Calculated properties

optB88-vdW//rev-vdW-DF2 run on MoO2F2(ads) → MoO2F(ads) + F(ads) on Mo(110) at a C2H5 precoverage of 3.6 nm⁻², lateral cell area: 1.12 nm² (remark: the same calculation in rev-vdW-DF2 missed its lab check on clean surfaces' barriers) finished: activation energy (Ea) relative to the adsorbed reactant state = 0.49 eV, ETS − E(gas-phase reactant) = -3.56 eV, transition-state destabilization relative to the clean surface, both energies referenced to the gas (positive = less stable) = 0.11 eV
r2SCAN+rVV10//rev-vdW-DF2 run on reaction Rh(acac)(cod)* → Rh(CH3C(O)CHC(CH2)O)(cod)* + H* on Rh(211) precovered with 7.9 NH per nm², 1.78 nm² cell, acac: acetylacetonate, cod: 1,5-cyclooctadiene (remark: the same calculation in rev-vdW-DF2 missed its lab check on clean surfaces' barriers; the slab's lower magnetic state isn't used) finished: activation energy (Ea) relative to the adsorbed reactant state = 1.11 eV
optB88-vdW//rev-vdW-DF2 run on reaction Ru(Me-amd)2* → Ru(Me-amd)* + Me-amd* on Al/Ru-terminated RuAl(110), Me-amd: N,N'-dimethylacetamidinate (remark: the same calculation in rev-vdW-DF2 missed its lab check; the barrier may be far too high, as the path may not begin at the reactant's lowest pose) finished: activation energy (Ea) relative to the adsorbed reactant state = 1.77 eV
optB88-vdW//rev-vdW-DF2 run on SiH2I2(ads) → SiH2I(ads) + I(ads) on tetragonal MoSi2(112) (Si termination, I precoverage 5.6 nm⁻²), lateral cell area: 1.24 nm² (remark: the same calculation in rev-vdW-DF2 missed its lab check on clean surfaces' barriers; the surface itself rearranges; the barrier may be far too high, as the path may not begin at the reactant's lowest pose; the layer rearranges into a higher form than its reference, and a lower one may exist; the search may have missed a lower arrangement of the layer) finished: activation energy (Ea) relative to the adsorbed reactant state = 1.38 eV
r2SCAN+rVV10//rev-vdW-DF2 run on SiHCl3* → SiHCl2* + Cl* on the Si-terminated C54 TiSi2(111) surface with 10.3 Cl/nm² preadsorbed, lateral cell area: 1.36 nm² (remark: the same calculation in rev-vdW-DF2 missed its lab check on clean surfaces' barriers; the surface itself rearranges; the layer rearranges into a lower form than its reference; the layer has a lower arrangement that the search missed; counts from the reactant's rearranged layer; the top may be too high, as its layer is in a higher form than the reactant's; may include a further rebuilding of the surface) finished: activation energy (Ea) relative to the adsorbed reactant state = 2.55 eV
r2SCAN+rVV10//rev-vdW-DF2 run on the reaction SiIOCH(CH2N(CH3)2)(CH3)* → SiOCH(CH2N(CH3)2)(CH3)* + I* on Ni/Si-terminated NiSi(010) (axes b < a < c) (remark: the same calculation in rev-vdW-DF2 missed its lab check) finished: activation energy (Ea) relative to the adsorbed reactant state = 0.31 eV
r2SCAN+rVV10//rev-vdW-DF2 run on SiHCl3(ads) → SiCl3(ads) + H(ads) over EtCp-precovered (1.9 per nm²) Co/Si-terminated CoSi(100), lateral cell area: 1.56 nm² (remark: the same calculation in rev-vdW-DF2 missed its lab check on clean surfaces' barriers; it may split as it lands; the slab's lower magnetic state isn't used) finished: activation energy (Ea) relative to the adsorbed reactant state = 0.52 eV
RPBE//rev-vdW-DF2 run on the reaction CoO(Me-amd)* → CoO* + Me-amd* on Co(0001), Me-amd: N,N'-dimethylacetamidinate (remark: the saddle has no imaginary mode on a rigid slab) finished: activation energy (Ea) relative to the adsorbed reactant state = 0.98 eV